{"compound": "Y₂Hf₂O₇ pyrochlore", "method": "r2SCAN+rVV10", "net magnetization [μB/atom]": 0.0}
{"compound": "Nb2Fe3Al", "space_group": "P63/mmc", "method": "DFT-r2SCAN", "net magnetization [μB/atom]": 0.0}